SbCl5 → SbCl4 + Cl (gas phase) by r²SCAN-D4//ωB97X-D3(BJ) (remark: not checked against measurements) => bond cleavage energy at 0 K 2.31 eV